Relaxed structures from a DFT study of the ligand transfer F* + HCl → Cl* + HF, which hands Cl to a top Hf atom (originally bonded to 6 F) on amorphous HfOF2

They can include metastable forms and reference structures, such as a clean host or a free molecule. Learned potentials proposed many of the starting structures, and made any amorphous part.

A slab (52 F, 26 Hf and 26 O atoms), relaxed in r2SCAN+rVV10 with the first 36 atoms held:
104
Lattice="11.8 0 0 0 11.8 0 0 0 25" pbc="T T F"
F 8.302 3.018 6
F 3.425 2.494 6.614
F 1.346 1.052 7.099
F 0.21 4.776 7.08
F 6.943 0.965 7.198
F 10.165 1.207 7.404
F 5.303 10.45 7.397
O 11.278 10.572 7.471
O 2.032 9.123 7.688
Hf 8.49 2.426 7.787
F 11.496 7.227 7.981
Hf 2.991 1.745 8.289
F 5.58 5.36 8.307
F 3.144 11.524 8.331
F 10.253 3.521 8.374
Hf 11.736 0.439 8.486
Hf 0.27 9.194 8.462
Hf 3.799 9.376 8.499
O 4.122 7.472 8.623
O 7.626 3.801 8.783
Hf 11.379 5.32 8.775
F 4.939 1.356 8.904
F 7.758 10.149 8.856
Hf 6.371 11.631 8.862
F 3.465 3.66 9.016
F 1.748 5.72 8.99
F 9.46 5.774 9.131
O 8.056 1.02 9.328
O 1.35 1.747 9.431
Hf 3.831 5.732 9.371
F 10.28 8.85 9.618
Hf 7.201 5.455 9.745
O 7.505 7.398 9.68
O 0.691 10.729 9.743
O 5.174 10.18 9.813
O 10.751 1.074 10.111
F 0.12 4.135 10.295
F 2.728 9.269 10.293
Hf 8.415 8.896 10.488
F 11.499 6.665 10.567
O 5.387 5.481 10.723
F 6.28 0.17 10.896
F 9.159 10.897 10.97
Hf 8.939 1.129 11.114
F 3.426 11.645 11.098
Hf 0.351 2.274 11.218
F 3.121 6.319 11.18
F 9.815 2.916 11.341
F 7.243 2.491 11.484
F 8.004 5.12 11.567
Hf 1.567 10.554 11.618
O 2.175 2.966 11.736
F 4.765 8.188 11.671
O 7.019 9.562 11.776
Hf 5.062 10.367 11.86
O 0.439 9.033 12.148
F 4.748 2.519 12.154
O 9.201 8.125 12.168
O 0.824 0.521 12.266
Hf 11.141 7.362 12.464
Hf 4.88 6.273 12.553
F 7.825 0.64 12.826
F 10.231 0.774 12.846
O 3.162 10.089 12.904
F 5.337 0.263 13.143
O 11.676 2.965 13.092
F 6.142 4.377 13.148
O 10.06 5.626 13.126
O 6.722 6.856 13.127
Hf 6.418 2.08 13.311
O 0.733 6.103 13.319
Hf 3.115 3.066 13.356
O 3.574 4.991 13.437
Hf 7.481 8.71 13.583
Hf 8.078 5.36 13.814
O 5.591 9.485 13.803
F 8.078 3.151 13.854
F 8.815 10.321 13.869
O 3.982 7.299 14.122
Hf 11.776 1.109 14.172
Hf 11.374 4.584 14.286
F 2.047 1.6 14.359
F 10.945 8.156 14.422
F 4.841 2.468 14.57
Hf 3.715 9.234 14.573
F 1.734 4.077 14.658
Hf 2.31 6.247 14.715
F 8.538 7.26 14.682
O 0.546 11.107 14.826
F 7.115 0.883 15.099
O 1.853 8.314 15.069
F 9.986 0.701 15.318
F 9.605 4.593 15.268
F 7.074 5.179 15.423
F 11.548 2.673 15.497
Hf 0.233 9.396 15.626
F 7.375 9.555 15.629
Hf 8.455 11.264 15.737
F 0.378 5.797 15.763
F 10.051 10.016 16.153
F 3.801 10.277 16.17
F 3.022 5.777 16.406
F 0.587 9.409 17.474
F 8.162 11.564 17.558

A slab (1 Cl, 52 F, 1 H, 26 Hf and 26 O atoms), relaxed in r2SCAN+rVV10 with the first 36 atoms held:
106
Lattice="11.8 0 0 0 11.8 0 0 0 25" pbc="T T F"
F 8.302 3.018 6
F 3.425 2.494 6.614
F 1.346 1.052 7.099
F 0.21 4.776 7.08
F 6.943 0.965 7.198
F 10.165 1.207 7.404
F 5.303 10.45 7.397
O 11.278 10.572 7.471
O 2.032 9.123 7.688
Hf 8.49 2.426 7.787
F 11.496 7.227 7.981
Hf 2.991 1.745 8.289
F 5.58 5.36 8.307
F 3.144 11.524 8.331
F 10.253 3.521 8.374
Hf 11.736 0.439 8.486
Hf 0.27 9.194 8.462
Hf 3.799 9.376 8.499
O 4.122 7.472 8.623
O 7.626 3.801 8.783
Hf 11.379 5.32 8.775
F 4.939 1.356 8.904
F 7.758 10.149 8.856
Hf 6.371 11.631 8.862
F 3.465 3.66 9.016
F 1.748 5.72 8.99
F 9.46 5.774 9.131
O 8.056 1.02 9.328
O 1.35 1.747 9.431
Hf 3.831 5.732 9.371
F 10.28 8.85 9.618
Hf 7.201 5.455 9.745
O 7.505 7.398 9.68
O 0.691 10.729 9.743
O 5.174 10.18 9.813
O 10.751 1.074 10.111
F 0.126 4.13 10.287
F 2.738 9.272 10.294
Hf 8.416 8.896 10.489
F 11.483 6.642 10.6
O 5.387 5.481 10.725
F 6.286 0.164 10.898
F 9.154 10.895 10.964
Hf 8.935 1.129 11.113
F 3.431 11.638 11.106
Hf 0.351 2.27 11.205
F 3.121 6.309 11.186
F 9.802 2.92 11.327
F 7.237 2.488 11.486
F 7.997 5.123 11.569
Hf 1.567 10.545 11.62
O 2.171 2.977 11.74
F 4.766 8.181 11.672
O 7.02 9.559 11.783
Hf 5.062 10.36 11.865
O 0.455 9 12.088
O 0.83 0.524 12.242
F 4.746 2.516 12.157
O 9.198 8.127 12.175
Hf 11.133 7.384 12.498
Hf 4.884 6.269 12.554
F 7.828 0.641 12.832
F 10.232 0.757 12.818
O 3.159 10.083 12.916
F 5.341 0.258 13.144
O 11.659 2.948 13.073
O 10.059 5.606 13.121
O 6.72 6.856 13.139
F 6.142 4.376 13.153
Hf 6.418 2.079 13.315
Hf 3.114 3.059 13.357
O 0.718 6.115 13.402
O 3.582 4.988 13.451
Hf 7.484 8.713 13.592
Hf 8.08 5.359 13.813
O 5.587 9.472 13.809
F 8.083 3.156 13.85
F 8.819 10.323 13.881
Hf 11.774 1.071 14.147
O 3.969 7.302 14.118
F 2.043 1.581 14.345
Hf 11.364 4.543 14.257
F 10.988 8.224 14.411
F 4.838 2.467 14.572
F 1.732 4.07 14.649
Hf 3.709 9.239 14.59
Hf 2.329 6.246 14.724
F 8.556 7.258 14.678
O 0.486 11.036 14.699
F 7.104 0.906 15.096
O 1.864 8.304 15.166
F 9.961 0.737 15.282
F 9.618 4.589 15.278
F 7.086 5.177 15.43
F 11.561 2.647 15.478
F 7.391 9.56 15.638
Hf 8.452 11.287 15.735
Hf 0.268 9.437 15.762
F 0.354 5.66 15.855
F 10.081 10.127 16.215
F 3.896 10.304 16.159
F 2.985 5.769 16.438
H 11.46 6.566 16.88
F 0.962 10.104 17.387
F 8.123 11.603 17.549
Cl 11.016 7.617 17.56

A slab (1 Cl, 52 F, 1 H, 26 Hf and 26 O atoms), relaxed in r2SCAN+rVV10 with the first 36 atoms held:
106
Lattice="11.8 0 0 0 11.8 0 0 0 25" pbc="T T F"
F 8.302 3.018 6
F 3.425 2.494 6.614
F 1.346 1.052 7.099
F 0.21 4.776 7.08
F 6.943 0.965 7.198
F 10.165 1.207 7.404
F 5.303 10.45 7.397
O 11.278 10.572 7.471
O 2.032 9.123 7.688
Hf 8.49 2.426 7.787
F 11.496 7.227 7.981
Hf 2.991 1.745 8.289
F 5.58 5.36 8.307
F 3.144 11.524 8.331
F 10.253 3.521 8.374
Hf 11.736 0.439 8.486
Hf 0.27 9.194 8.462
Hf 3.799 9.376 8.499
O 4.122 7.472 8.623
O 7.626 3.801 8.783
Hf 11.379 5.32 8.775
F 4.939 1.356 8.904
F 7.758 10.149 8.856
Hf 6.371 11.631 8.862
F 3.465 3.66 9.016
F 1.748 5.72 8.99
F 9.46 5.774 9.131
O 8.056 1.02 9.328
O 1.35 1.747 9.431
Hf 3.831 5.732 9.371
F 10.28 8.85 9.618
Hf 7.201 5.455 9.745
O 7.505 7.398 9.68
O 0.691 10.729 9.743
O 5.174 10.18 9.813
O 10.751 1.074 10.111
F 0.12 4.13 10.291
F 2.737 9.271 10.294
Hf 8.416 8.895 10.491
F 11.486 6.652 10.575
O 5.389 5.485 10.727
F 6.291 0.164 10.899
F 9.153 10.895 10.968
Hf 8.939 1.128 11.113
F 3.432 11.645 11.099
Hf 0.35 2.271 11.215
F 3.124 6.322 11.18
F 9.808 2.918 11.336
F 7.243 2.493 11.48
F 8.001 5.125 11.571
Hf 1.569 10.55 11.614
O 2.172 2.97 11.729
F 4.77 8.189 11.672
O 7.017 9.561 11.783
Hf 5.059 10.369 11.863
F 4.75 2.528 12.144
O 0.451 9.014 12.098
O 9.192 8.122 12.176
O 0.833 0.518 12.259
Hf 11.142 7.375 12.472
Hf 4.881 6.279 12.557
F 7.834 0.657 12.841
F 10.243 0.754 12.818
O 3.158 10.092 12.91
F 5.341 0.271 13.137
O 11.667 2.953 13.085
O 10.056 5.625 13.136
F 6.147 4.377 13.16
O 6.728 6.856 13.155
Hf 6.415 2.096 13.307
Hf 3.114 3.064 13.348
O 0.729 6.105 13.331
O 3.58 4.993 13.434
Hf 7.473 8.722 13.589
F 8.093 3.168 13.846
Hf 8.085 5.354 13.81
O 5.583 9.484 13.81
F 8.803 10.335 13.864
O 3.965 7.31 14.113
Hf 11.779 1.083 14.164
F 2.051 1.582 14.344
Hf 11.382 4.567 14.275
F 10.959 8.22 14.388
F 4.832 2.476 14.563
F 1.745 4.061 14.638
Hf 3.694 9.239 14.584
Hf 2.308 6.245 14.72
F 8.556 7.27 14.726
O 0.499 11.065 14.799
F 7.075 0.945 15.091
O 1.843 8.311 15.127
F 9.937 0.783 15.265
F 9.626 4.617 15.292
F 7.105 5.188 15.44
F 11.575 2.659 15.49
F 7.393 9.576 15.634
Hf 0.227 9.401 15.738
Hf 8.432 11.324 15.706
F 0.415 5.727 15.769
F 10.061 10.178 16.163
F 3.861 10.284 16.17
F 3.047 5.76 16.398
H 9.671 7.219 16.447
Cl 10.515 7.561 17.369
F 0.826 9.762 17.49
F 8.106 11.628 17.522

A slab (1 Cl, 52 F, 1 H, 26 Hf and 26 O atoms), relaxed in r2SCAN+rVV10 with the first 36 atoms held:
106
Lattice="11.8 0 0 0 11.8 0 0 0 25" pbc="T T F"
F 8.302 3.018 6
F 3.425 2.494 6.614
F 1.346 1.052 7.099
F 0.21 4.776 7.08
F 6.943 0.965 7.198
F 10.165 1.207 7.404
F 5.303 10.45 7.397
O 11.278 10.572 7.471
O 2.032 9.123 7.688
Hf 8.49 2.426 7.787
F 11.496 7.227 7.981
Hf 2.991 1.745 8.289
F 5.58 5.36 8.307
F 3.144 11.524 8.331
F 10.253 3.521 8.374
Hf 11.736 0.439 8.486
Hf 0.27 9.194 8.462
Hf 3.799 9.376 8.499
O 4.122 7.472 8.623
O 7.626 3.801 8.783
Hf 11.379 5.32 8.775
F 4.939 1.356 8.904
F 7.758 10.149 8.856
Hf 6.371 11.631 8.862
F 3.465 3.66 9.016
F 1.748 5.72 8.99
F 9.46 5.774 9.131
O 8.056 1.02 9.328
O 1.35 1.747 9.431
Hf 3.831 5.732 9.371
F 10.28 8.85 9.618
Hf 7.201 5.455 9.745
O 7.505 7.398 9.68
O 0.691 10.729 9.743
O 5.174 10.18 9.813
O 10.751 1.074 10.111
F 0.127 4.13 10.291
F 2.73 9.265 10.293
Hf 8.413 8.9 10.496
F 11.5 6.661 10.563
O 5.388 5.479 10.722
F 6.266 0.173 10.895
F 9.15 10.9 10.958
Hf 8.937 1.14 11.108
F 3.429 11.636 11.109
Hf 0.349 2.268 11.222
F 3.129 6.311 11.186
F 9.812 2.93 11.324
F 7.236 2.504 11.482
F 7.999 5.133 11.57
Hf 1.567 10.552 11.614
O 2.172 2.96 11.749
F 4.777 8.186 11.681
O 7.022 9.566 11.795
Hf 5.074 10.359 11.863
O 0.448 9.025 12.145
F 4.748 2.508 12.172
O 9.208 8.144 12.183
O 0.827 0.511 12.268
Hf 11.144 7.356 12.46
Hf 4.894 6.253 12.557
F 7.82 0.642 12.797
F 10.238 0.774 12.791
O 3.167 10.074 12.907
O 11.664 2.954 13.095
F 6.133 4.396 13.147
O 10.061 5.62 13.118
O 6.721 6.87 13.146
F 5.347 0.249 13.159
Hf 6.432 2.071 13.316
O 0.735 6.092 13.316
Hf 3.112 3.053 13.369
O 3.574 4.982 13.455
Hf 7.502 8.727 13.615
F 8.081 3.171 13.835
Hf 8.077 5.369 13.814
O 5.594 9.481 13.839
F 8.742 10.391 13.94
O 3.963 7.3 14.099
Hf 11.738 1.088 14.17
Hf 11.366 4.574 14.282
F 2.028 1.595 14.366
F 10.967 8.127 14.414
F 4.85 2.454 14.58
Hf 3.707 9.208 14.558
F 1.725 4.068 14.669
Hf 2.298 6.239 14.714
F 8.56 7.253 14.681
O 0.554 11.098 14.831
F 7.178 0.925 15.082
O 1.858 8.32 15.091
F 9.941 0.627 15.216
F 9.604 4.602 15.271
F 7.073 5.179 15.424
F 11.512 2.646 15.495
Hf 0.206 9.398 15.634
F 7.422 9.463 15.688
F 0.375 5.792 15.761
Hf 8.404 11.256 15.884
F 10.024 9.929 16.116
F 3.922 10.248 16.21
F 3.019 5.793 16.411
H 5.165 10.879 16.934
F 0.612 9.437 17.473
F 8.949 0.023 17.594
Cl 6.203 11.388 17.587

A slab (1 Cl, 51 F, 26 Hf and 26 O atoms), relaxed in r2SCAN+rVV10 with the first 36 atoms held:
104
Lattice="11.8 0 0 0 11.8 0 0 0 25" pbc="T T F"
F 8.302 3.018 6
F 3.425 2.494 6.614
F 1.346 1.052 7.099
F 0.21 4.776 7.08
F 6.943 0.965 7.198
F 10.165 1.207 7.404
F 5.303 10.45 7.397
O 11.278 10.572 7.471
O 2.032 9.123 7.688
Hf 8.49 2.426 7.787
F 11.496 7.227 7.981
Hf 2.991 1.745 8.289
F 5.58 5.36 8.307
F 3.144 11.524 8.331
F 10.253 3.521 8.374
Hf 11.736 0.439 8.486
Hf 0.27 9.194 8.462
Hf 3.799 9.376 8.499
O 4.122 7.472 8.623
O 7.626 3.801 8.783
Hf 11.379 5.32 8.775
F 4.939 1.356 8.904
F 7.758 10.149 8.856
Hf 6.371 11.631 8.862
F 3.465 3.66 9.016
F 1.748 5.72 8.99
F 9.46 5.774 9.131
O 8.056 1.02 9.328
O 1.35 1.747 9.431
Hf 3.831 5.732 9.371
F 10.28 8.85 9.618
Hf 7.201 5.455 9.745
O 7.505 7.398 9.68
O 0.691 10.729 9.743
O 5.174 10.18 9.813
O 10.751 1.074 10.111
F 0.122 4.134 10.294
F 2.728 9.267 10.293
Hf 8.415 8.897 10.488
F 11.497 6.664 10.568
O 5.387 5.481 10.722
F 6.271 0.174 10.894
F 9.16 10.898 10.967
Hf 8.94 1.132 11.111
F 3.424 11.643 11.099
Hf 0.352 2.273 11.219
F 3.123 6.317 11.182
F 9.817 2.919 11.339
F 7.244 2.497 11.484
F 8.004 5.122 11.567
Hf 1.566 10.552 11.619
O 2.176 2.961 11.738
F 4.767 8.187 11.673
O 7.02 9.566 11.777
Hf 5.061 10.364 11.86
O 0.44 9.03 12.148
F 4.749 2.518 12.155
O 9.201 8.132 12.172
O 0.821 0.517 12.266
Hf 11.141 7.36 12.464
Hf 4.882 6.268 12.555
F 7.82 0.635 12.81
F 10.227 0.777 12.845
O 3.161 10.084 12.905
F 5.332 0.259 13.143
O 11.676 2.962 13.093
F 6.139 4.386 13.147
O 10.058 5.626 13.126
O 6.723 6.861 13.128
Hf 6.418 2.071 13.307
O 0.732 6.1 13.32
Hf 3.115 3.062 13.359
O 3.571 4.987 13.438
Hf 7.483 8.714 13.585
Hf 8.075 5.361 13.815
O 5.592 9.484 13.806
F 8.068 3.149 13.86
F 8.801 10.342 13.888
O 3.982 7.295 14.122
Hf 11.77 1.104 14.172
Hf 11.371 4.582 14.285
F 2.043 1.597 14.36
F 10.947 8.153 14.422
F 4.845 2.464 14.57
Hf 3.717 9.23 14.573
F 1.732 4.072 14.661
Hf 2.309 6.243 14.714
F 8.54 7.262 14.683
O 0.545 11.103 14.825
F 7.125 0.854 15.084
O 1.854 8.309 15.067
F 9.979 0.679 15.314
F 9.602 4.592 15.267
F 7.071 5.185 15.425
F 11.536 2.666 15.496
Hf 0.237 9.392 15.626
F 7.377 9.547 15.64
F 0.376 5.793 15.763
Hf 8.454 11.252 15.771
F 10.049 9.997 16.148
F 3.792 10.271 16.172
F 3.018 5.778 16.409
F 0.584 9.41 17.475
Cl 8.095 11.681 18.006

A slab (1 Cl, 52 F, 1 H, 26 Hf and 26 O atoms), relaxed in r2SCAN+rVV10 with the first 36 atoms held:
106
Lattice="11.8 0 0 0 11.8 0 0 0 25" pbc="T T F"
F 8.302 3.018 6
F 3.425 2.494 6.614
F 1.346 1.052 7.099
F 0.21 4.776 7.08
F 6.943 0.965 7.198
F 10.165 1.207 7.404
F 5.303 10.45 7.397
O 11.278 10.572 7.471
O 2.032 9.123 7.688
Hf 8.49 2.426 7.787
F 11.496 7.227 7.981
Hf 2.991 1.745 8.289
F 5.58 5.36 8.307
F 3.144 11.524 8.331
F 10.253 3.521 8.374
Hf 11.736 0.439 8.486
Hf 0.27 9.194 8.462
Hf 3.799 9.376 8.499
O 4.122 7.472 8.623
O 7.626 3.801 8.783
Hf 11.379 5.32 8.775
F 4.939 1.356 8.904
F 7.758 10.149 8.856
Hf 6.371 11.631 8.862
F 3.465 3.66 9.016
F 1.748 5.72 8.99
F 9.46 5.774 9.131
O 8.056 1.02 9.328
O 1.35 1.747 9.431
Hf 3.831 5.732 9.371
F 10.28 8.85 9.618
Hf 7.201 5.455 9.745
O 7.505 7.398 9.68
O 0.691 10.729 9.743
O 5.174 10.18 9.813
O 10.751 1.074 10.111
F 0.124 4.135 10.292
F 2.732 9.273 10.291
Hf 8.413 8.901 10.492
F 11.5 6.676 10.575
O 5.382 5.464 10.728
F 6.315 0.148 10.908
F 9.138 10.889 10.977
Hf 8.932 1.128 11.127
F 3.448 11.653 11.104
Hf 0.351 2.27 11.215
F 3.11 6.334 11.173
F 9.806 2.919 11.33
F 7.254 2.465 11.527
F 8.026 5.057 11.55
Hf 1.582 10.564 11.613
O 2.179 2.976 11.739
F 4.759 8.206 11.671
O 7.009 9.529 11.798
Hf 5.072 10.386 11.875
O 0.45 9.04 12.13
F 4.77 2.501 12.189
O 9.213 8.158 12.174
O 0.869 0.53 12.261
Hf 4.838 6.296 12.533
Hf 11.148 7.396 12.467
F 10.294 0.749 12.747
F 7.873 0.63 12.88
O 3.167 10.093 12.91
O 10.082 5.582 13.047
O 6.735 6.763 13.022
O 11.673 2.973 13.081
F 5.375 0.268 13.165
F 6.199 4.286 13.228
O 0.725 6.13 13.333
Hf 6.452 2.07 13.38
Hf 3.134 3.064 13.353
O 3.594 4.994 13.44
Hf 7.395 8.614 13.584
Hf 8.148 5.312 13.713
O 5.58 9.524 13.824
F 8.162 3.167 13.872
O 3.948 7.327 14.089
Hf 11.782 1.119 14.161
Hf 11.389 4.585 14.277
F 2.052 1.625 14.369
F 10.951 8.233 14.427
F 8.374 10.207 14.414
F 8.659 7.201 14.533
F 4.838 2.45 14.601
F 1.736 4.101 14.64
Hf 3.705 9.268 14.597
Hf 2.302 6.274 14.724
O 0.561 11.127 14.829
F 9.987 0.747 15.137
O 1.837 8.33 15.09
F 7.181 1.067 15.183
F 9.587 4.661 15.243
F 7.044 5.474 15.409
F 11.547 2.712 15.484
F 6.468 7.762 15.524
H 6.691 6.775 15.6
Hf 0.228 9.444 15.672
F 0.376 5.795 15.77
F 3.583 10.385 16.14
Hf 8.478 11.527 16.12
F 10.072 10.179 16.282
F 3.05 5.798 16.4
Cl 6.788 10.282 17.136
F 0.61 9.418 17.513
F 8.947 0.726 17.631
